clean ruthenium (0001) surface, H2O adsorbed on a full inhibitor layer of pivalic acid (bound by tBuCOOH → C5H9O2* + ½ H2; 3.8 per nm²), slab cell with a surface area of 1.57 nm²
functional: r2SCAN+rVV10
remark: this method missed its lab check on layers' densities and losses
molecular E_ads, negative for exothermic adsorption: -1.09 eV

bare W(110), dimethylbis(methylcyclopentadienyl)hafnium adsorbed on a full inhibitor layer of butanethiol (bound by BuSH → C4H9S* + ½ H2; 6.1 per nm²), 1.48 nm² cell
functional: optB88-vdW//r2SCAN+rVV10
remark: not checked against measurements
molecular E_ads, negative for exothermic adsorption: -0.68 eV

bare TiN(100) slab, Mo(CO)6 adsorbed on a full inhibitor layer of 1,3-dimethylimidazol-2-ylidene (bound by IMe → C5H7N2* + ½ H2; 3.4 per nm²), less one molecule per cell,, slab cell with a surface area of 1.78 nm²
functional: rev-vdW-DF2//r2SCAN+rVV10
remark: not checked against measurements
molecular E_ads, negative for exothermic adsorption: -0.74 eV

bare amorphous Al2O3, tricarbonyl(2,3-dimethylbutadiene)ruthenium adsorbed, 1.11 nm² cell
functional: r2SCAN+rVV10
remark: one patch of a glass that a learned potential made
molecular E_ads, negative for exothermic adsorption: -1.24 eV

amorphous HfO2 with 6.7 F per nm², tricarbonyl(trimethylenemethane)ruthenium adsorbed on a full inhibitor layer of aniline (bound by aniline → aniline*; 3.3 per nm²), 1.19 nm² cell
functional: HSE06-D3(BJ)//r2SCAN+rVV10
remark: not checked against measurements; one patch of a glass that a learned potential made; the slab has a lower form
molecular E_ads, negative for exothermic adsorption: -0.62 eV

clean platinum (111) surface, bis(acetylacetonato)dicarbonylruthenium adsorbed, slab cell with a surface area of 1.67 nm²
functional: RPBE//r2SCAN+rVV10
remark: not checked against measurements; its electronic state is in doubt; the adsorbed molecule has a nearly broken bond
molecular E_ads, negative for exothermic adsorption: 0.84 eV

bare Cu(111), (cyclopentadienyl)tris(dimethylamido)hafnium adsorbed on a full inhibitor layer of thiophene (bound by thiophene → C4H3S* + ½ H2; 4.7 per nm²), less one molecule per cell,, 1.48 nm² cell
functional: r2SCAN+rVV10
remark: not checked against measurements; the inhibitors move aside, over an unknown barrier
molecular E_ads, negative for exothermic adsorption: -0.85 eV

amorphous MoO3 surface bearing 4.1 OH groups per square nanometer, a model of the native oxide on Mo metal, MoCl5 adsorbed on a full inhibitor layer of bis(dimethylamino)dimethylsilane (bound by SiMe2(NMe2)2 + H* → SiC4H12N* + C2H7N; 2.0 per nm²), slab cell with a surface area of 1.46 nm²
functional: r2SCAN+rVV10
remark: not checked against measurements; a structure isn't fully relaxed; one patch of a glass that a learned potential made
molecular E_ads, negative for exothermic adsorption: -0.86 eV